First-principles data

Task: estimate the N12 result for a scandium dopant on a barium site (ScBa) in trigonal BaSi2 (25% Sc-doped).
Answer: DOS within ~0.4 eV of EF 0.405 states/eV per atom

Q: What does DFT (PBEsol) give for the V4W5 (001) surface (space group C2/m) (slab thickness = 13.0 Å)?
A: The DOS within ~0.2 eV of EF is 0.848 states/eV per atom.

Task: estimate the DFT (PBEsol) result for the (100) surface of GaAl2As3 (space group Pmn21) (8.0 Å film).
Answer: E_surf 0.8 J/m2

Q: What does PBEsol+DMFT give for RhGaO4 (space group I4_1md)?
A: The largest local d moment surviving at long times in the paramagnet is 0.311 μ_B, the maximum equal-time d-shell moment is 1.489 μ_B and the quasiparticle mass enhancement 1/Z is 1.205.

Q: What does DFT (PBEsol) give for La6Sn3N2 (space group I4/mmm)?
A: The formation enthalpy is -1.0 eV atom⁻¹.

Task: estimate the PET-MAD-S 1.6 (machine-learned potential) result for Zn substituting for Au (5-fold site) in Sr2Au3Ga4Bi (space group C222) (1 in 9).
Answer: energy of substitution 0.7 eV

Q: What does DFT-LDA give for K2NaZnF6 (space group Fm-3m)?
A: The DOS within ~0.2 eV of EF is 0.805 states/eV per atom.

Task: estimate the r2SCAN+SOC result for the (100) surface of Cu2GeSTe2 (space group Imm2) (4.2 Å film) (remark: doubtful: it includes the strain energy of another functional's geometry).
Answer: E_surf 0.3 J/m2

Task: estimate the PET-MAD-S 1.6 (machine-learned potential) result for Zr2Ta2WC5 (space group C2/m) (remark: without LO-TO splitting).
Answer: highest Γ-point phonon frequency 633 cm^-1

Task: estimate the HSE06 hybrid DFT result for Fe2Co2Ge (space group R-3m).
Answer: magnetization M 1.9 μB per atom

Task: estimate the DFT (PBEsol) result for the MgY4Te5 (100) surface (space group I4/m) (slab thickness = 9.6 Å).
Answer: E_surf 0.5 J/m2

Q: What does r2SCAN meta-GGA give for a beryllium dopant on a tin site (BeSn) (site 1 of 2) in FeSn2 (space group Fmmm) (1 out of 24)?
A: The cell parameter a is 5.283 Å, the lattice parameter b is 9.287 Å, the c-axis length is 9.287 Å, the average nearest-neighbor distance at the 15-coordinate dopant site is 3.187 Å and the relative change in mean atomic volume is -1.296 %.

Task: estimate the HISS result for ordered CsFe2Sb1.5P0.5 (space group Amm2).
Answer: magnetization M 1.2 μB per atom

Q: What does r2SCAN meta-GGA give for Cr substituting for Mn in KMnCO3F (space group P-6c2) (1 in 6) (remark: not the ground state)?
A: The net μ_spin per cell is 29 μ_B and the largest atomic spin magnetic moment is 4.359 μ_B.

Task: estimate the DFT-LDA result for a gallium dopant on a boron site (GaB) in HfB12 (space group Fm-3m) (8.33% Ga-doped).
Answer: DOS within ~0.4 eV of EF 0.122 states/eV per atom

Task: estimate the DFT (PBEsol) result for a neutral carbon antisite on the germanium site (CGe) (site 2 of 5) in Sn3Si5C3Ge5 (space group Pm) (32 atoms per supercell).
Answer: DOS within ~0.4 eV of EF 0.129 states/eV per atom

Q: What does r2SCAN+D3(BJ) give for PtPd2Te3Se3 (space group R3)?
A: The DOS within ~0.2 eV of EF is 0.407 states/eV per atom.

Task: estimate the r2SCAN meta-GGA result for the Zn4Al3 (0001) surface (space group P6_3/m) (slab thickness = 9.2 Å).
Answer: DOS within ~0.2 eV of EF 0.333 states/eV per atom

Task: estimate the DFT (PBEsol) result for the La3GaSi (010) surface (space group P2_1/m) (slab thickness = 9.7 Å).
Answer: avg. NN distance rNN 2.828 Å, film thickness t from the outermost nuclear positions 7.456 Å and smallest interatomic separation 2.472 Å

Task: estimate the rev-vdW-DF2 result for the Ag3CuIn3 (10-11) surface (space group P6_3/mmc) (slab thickness = 7.6 Å).
Answer: calculated band gap Eg 0.0 eV

Task: estimate the DFT (PBEsol) result for a neutral zinc vacancy (VZn) (site 2 of 2) in HfRh4NiZn2 (space group P4/mmm) (32 atoms per supercell).
Answer: DOS within ~0.4 eV of EF 0.839 states/eV per atom, spin polarisation of the electronic states near the Fermi level -17.84 %, net μ_spin per cell 7.35 μ_B and largest atomic spin magnetic moment 0.906 μ_B

Q: What does PET-OMat-S (machine-learned potential) give for the TaRh2 (010) surface (space group Cmmm) (slab thickness = 17.9 Å)?
A: The E_surf is 2.6 J/m2.

Task: estimate the DFT (PBEsol) result for the AuAsTe (001) surface (space group C2/m) (slab thickness = 6.6 Å).
Answer: E_vac − E_CBM 4.6 eV

Q: What does HSE06 hybrid DFT give for the (110) surface of ZrNi5Al4 (space group P4/mmm) (4.1 Å film) (remark: doubtful)?
A: The DOS within ~0.2 eV of EF is 0.454 states/eV per atom.